DFT results

1. a single Ta adatom at an A step (with a square microfacet) of Ru(0001): RPBE (remark: the same calculation in r2SCAN+rVV10 missed its lab check on metal adatoms) adatom adsorption energy at the lower step edge, referenced to the isolated atom (negative if bound) -8.078 eV
2. one adsorbed tungsten atom at a step with a triangular microfacet (B type) on the (111) surface of rhodium: RPBE (remark: the same calculation in r2SCAN+rVV10 missed its lab check on metal adatoms; the adatom is metastable, as it's lower once it enters or rearranges the surface) adatom adsorption energy at the lower step edge, referenced to the isolated atom (negative if bound) -6.840 eV
3. single Cu adatom at a close-packed Cu(100) step with Mn occupying half of the edge sites in alternation: r²SCAN+rVV10 (remark: this method missed its lab check on metal adatoms; the added element's arrangement is assumed) adatom adsorption energy at the lower step edge, referenced to the isolated atom (negative if bound) -3.950 eV
4. a single Ir adatom at an A step (with a square microfacet), with Ge in every second site of its edge, of Ir(111): r²SCAN+rVV10 (remark: this method missed its lab check on metal adatoms; the adatom is metastable, as it's lower once it enters or rearranges the surface; the added element's arrangement is assumed) adatom adsorption energy at the lower step edge, referenced to the isolated atom (negative if bound) -6.849 eV